First-principles data

We ran r2SCAN on a Zn atom (bonded to 4 O; 3.43 Å from the defect) at an O vacancy (charge +2; the missing O was bonded to 1 In, 1 Ga and 1 Zn; nearest metals Ga at 1.8 Å, Zn at 1.8 Å, In at 2.2 Å, Zn at 2.8 Å and Zn at 3.3 Å) in InGaZnO₄ (amorphous, low density, 5.53 g/cm³) (remark: not checked against measurements; a learned potential made the glass; without the cell's charged background, about 0.2 eV higher per unit of positive charge; with the core hole its sign may differ) and found that its initial-state Zn 1s binding energy relative to the average for zinc in the defect-free film is 0.21 eV and its ΔEB(Zn 1s, initial state) with respect to the same site in the defect-free cell is -0.21 eV.